Computed values

Compound & Symmetry & Functional & Reflectance (λ = 450 nm) [%] & Reflectance (λ = 550 nm) [%] & Reflectance (λ = 633 nm) [%] & Reflectance (λ = 650 nm) [%] \\
\hline
ZrHfCSe & P-3m1, No. 164 & r2SCAN & 36 & 44 & 51 & 53 \\
Sn$_{3}$Ga$_{5}$Ba$_{2}$ & P-4m2, No. 115 & r2SCAN & 62 & 63 & 62 & 61 \\
Al$_{2}$SrGe$_{2}$ & Pnma, No. 62 & r2SCAN & 57 & 52 & 51 & 50 \\
TiNbMnRu & P4mm & r2SCAN & 60 & 62 & 59 & 59 \\
SnScH & P-6m2, No. 187 & r2SCAN & 51 & 50 & 46 & 46 \\
GaPt$_{4}$Ba$_{2}$Sb$_{3}$ & P-4m2, No. 115 & r2SCAN & 37 & 51 & 55 & 54 \\
Pd$_{9}$LaSr$_{2}$ & P6$_{3}$/mmc, No. 194 & r2SCAN & 53 & 55 & 56 & 57 \\
Sc$_{2}$GeSe & R-3m, No. 166 & r2SCAN & 38 & 40 & 44 & 45 \\
Cu$_{5}$LaP$_{3}$ & Cmcm, No. 63 & r2SCAN & 48 & 53 & 46 & 45 \\
GaY$_{4}$SbTe$_{2}$ & P2/m, No. 10 & r²SCAN+rVV10 & 33 & 33 & 33 & 34 \\
ZnFe$_{2}$ & P-3m1, No. 164 & r2SCAN & 54 & 52 & 53 & 54 \\
RhNiTiMg & F-43m, No. 216 & r2SCAN & 51 & 49 & 48 & 48 \\
In$_{5}$Sc$_{4}$Ba & P4/mmm, No. 123 & r2SCAN & 51 & 53 & 55 & 56 \\
IrRh$_{2}$W & Ama2, No. 40 & r2SCAN & 65 & 62 & 61 & 61 \\
LaCu4As3 & P4/mmm & r2SCAN & 38 & 41 & 49 & 51 \\
Al$_{3}$ZnBa & I4mm, No. 107 & r2SCAN & 59 & 57 & 57 & 56 \\